Simulation summary

Calculations on CaCo4Ge6 (I-42m, No. 121) with r²SCAN yield a resistivity times mean free path along worst axis of 56.8 ×10⁻¹⁶ Ω m².
Calculations on Hf2TiNi4Ge4 (Immm, No. 71) with r²SCAN yield a states at the Fermi level per eV per atom of its element (Hf 5d) of 0.25, a states at the Fermi level per eV per atom of its element (Ti 3d) of 0.40, a states at the Fermi level per eV per atom of its element (Ni 3d) of 0.36, a states at the Fermi level per eV per atom of its element (Ge 4s) of 0.014 and a states at the Fermi level per eV per atom of its element (Ge 4p) of 0.13.